Computed values

crystal; case; functional; remark; result
the aqueous cleavage of the Ge-Ge bond of GeH2(OH)-GeH3 (a cluster model of germanium) by F⁻ with NH4⁺; 3 further explicit waters, etchant at 1 mol/L, its parts already together, an alternative to the lowest path found, direct path with no adduct; LC-ωPBE-D3(BJ)/SMD//B3LYP-D4; "this method missed its lab check; ωB97M-V's barriers for Ge and SiGe are far above those from measured etch rates"; Gibbs energy barrier at 25 °C (largest rise from the reactants or any minimum reached first) 138.9 kJ/mol
the aqueous oxidation of the Si-Si bond of SiH(OH)-Si on an edge of a ten-atom cage cut from silicon and capped with H, as on a (100) face (a cluster model of silicon) by H2O2 with HF; 3 further explicit waters, etchant at 1 mol/L, its parts already together, multistep oxidation; ωB97M-V/C-PCM//B3LYP-D4; this method missed its lab check; "Gibbs energy barrier at 25 °C (largest rise from the reactants or any minimum reached first) 75.2 kJ/mol; log10 of the Eyring rate per bond in s⁻¹ (25 °C, 1 mol/L of preassociated etchant) -0.4"
reaction in water of the H2PO4⁻ anion with the silicon nitride model compound Si(OH)F2-NHSiH3 to break the Si–N bond; 1 M etchant, 3 more waters treated explicitly, associative channel; ωB97M-V/SMD//B3LYP-D4; "this method missed its lab check; ωB97M-V's Si-N barriers are far below those from measured etch rates"; "Gibbs energy barrier at 25 °C (largest rise from the reactants or any minimum reached first) 21.9 kJ/mol; log10 of the Eyring rate per bond in s⁻¹ (25 °C, 1 mol/L of etchant) 9.0; log10 of the second-order Eyring rate constant per bond in L mol⁻¹ s⁻¹ (25 °C, dilute limit) 9.0"
the aqueous cleavage of the Si-N bond of SiF3-NHSiH3 (a cluster model of silicon nitride) by F⁻; 4 further explicit waters, etchant at 1 mol/L, associative path; DLPNO-CCSD(T)/CBS//B3LYP-D4 plus ωB97M-V/SMD solvation; "this method missed its lab check; ωB97M-V's Si-N barriers are far below those from measured etch rates"; "Gibbs energy barrier at 25 °C (largest rise from the reactants or any minimum reached first) 52.5 kJ/mol; log10 of the Eyring rate per bond in s⁻¹ (25 °C, 1 mol/L of etchant) 3.6"
Si-N bond-breaking reaction in wet etching of silicon nitride by aqueous H3PO4 plus H3O⁺ (cluster model Si(NHSiH3)2F-NHSiH3); 3 additional explicit water molecules, 1 M preassociated etchant, associative pathway; r2SCAN-D4/SMD//B3LYP-D4; "this method missed its lab check; ωB97M-V's Si-N barriers are far below those from measured etch rates"; "Gibbs energy barrier at 25 °C (largest rise from the reactants or any minimum reached first) 32.4 kJ/mol; log10 of the Eyring rate per bond in s⁻¹ (25 °C, 1 mol/L of preassociated etchant) 7.1"
aqueous-phase reaction of OH⁻ with Si(OH)3-SiH2SiH3 (Si cluster model) that breaks the Si-Si bond; 1 M etchant, 3 more waters treated explicitly, associative channel; DLPNO-CCSD(T)/CBS//B3LYP-D4 plus ωB97M-V/SMD solvation; this method missed its lab check; "Gibbs energy barrier at 25 °C (largest rise from the reactants or any minimum reached first) 53.4 kJ/mol; log10 of the Eyring rate per bond in s⁻¹ (25 °C, 1 mol/L of etchant) 3.4"
breaking of the silicon–silicon bond in SiH(OH)2-SiH3 (a molecular model of silicon) by the F⁻ anion with the NH4⁺ cation in water; 3 additional explicit water molecules, 1 M preassociated etchant, associative pathway; ωB97M-V/C-PCM//B3LYP-D4; this method missed its lab check; "Gibbs energy barrier at 25 °C (largest rise from the reactants or any minimum reached first) 41.5 kJ/mol; log10 of the Eyring rate per bond in s⁻¹ (25 °C, 1 mol/L of preassociated etchant) 5.5"
aqueous cleavage of the Si-O bond of Si(OH)3-OAs(OH)2 (a cluster model of arsenic-doped oxide) by water (helped by NH3); 3 additional explicit water molecules, 1 M etchant, associative pathway, not the lowest path found; LC-ωPBE-D3(BJ)/SMD//B3LYP-D4; this method missed its lab check; Gibbs energy barrier at 25 °C (largest rise from the reactants or any minimum reached first) 67.0 kJ/mol
Si-N hydrolysis in SiF3-N(SiH3)2 (SiN cluster model, aqueous, F⁻-assisted); 1 M etchant, 3 more waters treated explicitly, associative channel; PBE0-D3(BJ)/SMD//B3LYP-D4; "this method missed its lab check; another of the molecules may react from a side branch more easily; ωB97M-V's Si-N barriers are far below those from measured etch rates"; Gibbs energy barrier at 25 °C (largest rise from the reactants or any minimum reached first) 63.6 kJ/mol
aqueous W-O scission with H2O2 as the etching species (no O-O cleavage, WO2(OH)-OWO2OH cluster for WO3); 1 M etchant, 3 extra explicit solvent waters, competing path to the lowest found, bond from metal to incoming group forms first; ωB97M-V/SMD//B3LYP-D4; "this method missed its lab check; the metal has fewer neighbors than in many solids, so may react far more easily than its film; the metal may hold too few waters; ωB97M-V's barriers on metals are below measured ones; forms with a further bridge, which can be much lower, were left out"; Gibbs energy barrier at 25 °C (largest rise from the reactants or any minimum reached first) 66.3 kJ/mol
Ge–Si oxidation by H2O2(aq) in SiGe modeled as the Ge(SiH3)2(OH)-SiH3 cluster; 3 addl. explicit H2O, 1 M etchant, alt. path (not lowest found), stepwise oxidation; PBE0-D3(BJ)/SMD//B3LYP-D4; "this method missed its lab check; rough, as a constrained structure stands in for a saddle; ωB97M-V's barriers for Ge and SiGe are far above those from measured etch rates"; Gibbs energy barrier at 25 °C (largest rise from the reactants or any minimum reached first) 81.5 kJ/mol
the aqueous cleavage of the Si-H bond of Si-H on the dimer of a nine-atom cage cut from Si(100) and capped with H (a cluster model of silicon) by NH2O⁻; 3 further explicit waters, etchant at 1 mol/L, associative path; PBE0-D3(BJ)/SMD//B3LYP-D4; this method missed its lab check; "Gibbs energy barrier at 25 °C (largest rise from the reactants or any minimum reached first) 78.4 kJ/mol; log10 of the Eyring rate per bond in s⁻¹ (25 °C, 1 mol/L of etchant) -0.9"
OH⁻-induced Si–C bond scission in Si(OH)3–CH3 (low-k OSG cluster model) in aqueous solution; 1 M etchant, 2 more waters treated explicitly, associative channel; ωB97M-V/SMD//B3LYP-D4; "this method missed its lab check; B3LYP-D4 and ωB97M-V disagree, so the saddle may be misplaced"; "Gibbs energy barrier at 25 °C (largest rise from the reactants or any minimum reached first) 122.5 kJ/mol; log10 of the Eyring rate per bond in s⁻¹ (25 °C, 1 mol/L of etchant) -8.7; log10 of the second-order Eyring rate constant per bond in L mol⁻¹ s⁻¹ (25 °C, dilute limit) -7.1"
the aqueous cleavage of the Si-O bond of SiH(OSiH3)2-OSiH3 (a cluster model of hydrogen silsesquioxane) by HF2⁻; 3 further explicit waters, etchant at 1 mol/L, an alternative to the lowest path found, associative path; LC-ωPBE-D3(BJ)/SMD//B3LYP-D4; "this method missed its lab check; rough, as a constrained structure stands in for a saddle"; Gibbs energy barrier at 25 °C (largest rise from the reactants or any minimum reached first) 56.2 kJ/mol
the aqueous cleavage of the Hf-O bond of Hf(OH)3-OHf(OH)3 (a cluster model of HfO2) by HF with H3O⁺; 3 further explicit waters, etchant at 1 mol/L, its parts already together, an alternative to the lowest path found, a path on which the metal first binds the new group; r2SCAN-D4/SMD//B3LYP-D4; "this method missed its lab check; the metal has fewer neighbors than in many solids, so may react far more easily than its film; the metal may hold too few waters; ωB97M-V's barriers on metals are below measured ones; forms with a further bridge, which can be much lower, were left out"; Gibbs energy barrier at 25 °C (largest rise from the reactants or any minimum reached first) 49.6 kJ/mol
Si–Si bond rupture in aqueous medium with F⁻ as the etching species (silicon represented by the cluster SiH(SiH3)2–SiH3); 1 M etchant, 2 more waters treated explicitly, associative channel; PBE0-D3(BJ)/SMD//B3LYP-D4; this method missed its lab check; "Gibbs energy barrier at 25 °C (largest rise from the reactants or any minimum reached first) 108.6 kJ/mol; log10 of the Eyring rate per bond in s⁻¹ (25 °C, 1 mol/L of etchant) -6.2"